DFT results

DFT-r2SCAN predicts that the Li-vacancy pair (Li_Zn–V_Zn) in zincblende ZnSe (F-43m) (defect charge of -1) has a Bader charge of Se (one atom 1.7 Å from the defect's centre) of -0.44 e, a Bader charge of Se (mean over 2 atoms 3.0 Å from the defect's centre) of -0.76 e, a Bader charge of Se (mean over 2 atoms 3.2 Å from the defect's centre) of -0.92 e, a Bader charge of Zn (mean over 2 atoms 3.4 Å from the defect's centre) of 0.79 e, a Bader charge of Se (one atom 3.5 Å from the defect's centre) of -0.38 e and a Bader charge of Se (one atom 4.2 Å from the defect's centre) of -0.91 e.